Compound & Space group & System & Theory & ¹³C Fermi contact term a [MHz] & ¹³C anisotropic hyperfine parameter b (A∥ = a + 2b) [MHz] & ∫(ρ↑ − ρ↓) dV over the atom's Voronoi cell [electrons] & p-orbital spin population in the atom's PAW sphere [electrons] \\
\hline
4H-SiC & P63mc & S on C's site next to interstitial C, 4H polytype, charge +1, spin 1/2, on the hexagonal site of C, about C1 symmetry, nucleus: C with 1 C at 1.42 Å and 3 Si at 1.81 to 1.87 Å, 1.42 Å from the atom with the most spin & HSE06 & -6.99 & 8.52 & 0.088 & 0.034 \\